Calculated properties

1. MnZn4Se4Te in I-4: PBEsol0 magnetic moment per atom 0.50 μB/atom
2. IrFe4Ti in F-43m, spin-parallel state: WC magnetic moment per atom 1.07 μB/atom
3. Mn2LaBaS5 in P4/mmm, ε_biax = -1.5% in the (001) plane: PBEsol+SOC magnetic moment per atom 0.92 μB/atom
4. CrZrAs in Pnma, keeping the ZrCrP lattice: HISS magnetic moment per atom 0.00 μB/atom